Simulation summary

- pristine W(110) against a methylated amorphous SiO2 model of SiOCH bearing 2.8 Si-CH3 and 1.4 OH groups per nm², initial uptake of tetrakis(dimethylamido)hafnium after the inhibitor trimethoxy(propyl)silane (100 Pa; a layer with a one-molecule gap in each cell wherever it stays), precursor at 10 Pa: transition-state theory on optB88-vdW//r2SCAN+rVV10 (no better than guessing on published processes) (remark: r2SCAN+rVV10 missed its lab check on sticking probabilities; first steps on ideal surfaces, not a film's selectivity; one patch of a glass that a learned potential made; the slab may have a lower form; this approach missed its lab check on selectivity) log10 of the relative uptake rate on W(110) versus SiOCH at 150 °C 0.0